According to DFT (r2SCAN), an In atom (neighbours O at 2.02, 2.05, 2.08, 2.32 and 2.33 Å; nearest metal Ga at 3.13 Å; 5.38 Å from the defect) at an O vacancy (charge +1; the missing O was bonded to 1 Ga and 2 Zn; nearest metals Zn at 1.8 Å, Zn at 2.6 Å, Ga at 3.5 Å, Zn at 3.6 Å and Zn at 3.6 Å) in amorphous InGaZnO4 (remark: not checked against measurements; a learned potential made the glass; it may ionize in a larger cell; this method's Ga and In couplings were 30 to 70% too small in two measured radicals; the isotropic part lacks core polarization; this form is never the stable one in HSE06) has an isotropic ¹¹⁵In hyperfine coupling of 46.2 MHz, a principal ¹¹⁵In hyperfine value (smallest in size) of 45.6 MHz, a principal ¹¹⁵In hyperfine value (middle in size) of 45.8 MHz and a principal ¹¹⁵In hyperfine value (largest in size) of 47.2 MHz.